Computed values

1. NaSCN·2H2O [P-1]: r2SCAN+rVV10 elastic modulus c44 7.5 GPa, elastic modulus c55 6.0 GPa, elastic modulus c66 4.8 GPa, elastic modulus c14 0.4 GPa, elastic modulus c15 -0.4 GPa, elastic modulus c16 -0.8 GPa
2. CsTcO4 [Pnma]: r2SCAN meta-GGA density of states effective mass for electrons 5.0 m0, effective density of states at the conduction band edge at 300 K 2.8e+20 per cm³, E_CB2 − E_CB1 0.00 eV, effective mass of holes 14 m0, valence band DOS mass 16 m0, effective density of states in the valence band at 300 K 1.7e+21 per cm³
3. Pd4PtIn [Cmmm]: r2SCAN meta-GGA Vzz at the In nucleus 1.29 ×10²¹ V/m², (Vxx − Vyy)/Vzz at the In site 0.34, magnitude of e²qQ/h at the In site 24.0 MHz, highest nuclear quadrupole resonance frequency of indium 3.97 MHz
4. Rb3InV2O8 [P-3m1]: r2SCAN meta-GGA density of states effective mass for electrons 14 m0, effective density of states at the conduction band edge at 300 K 1.3e+21 per cm³, E_CB2 − E_CB1 0.14 eV, effective mass of holes 3.5 m0, valence band DOS mass 14 m0, effective density of states in the valence band at 300 K 1.3e+21 per cm³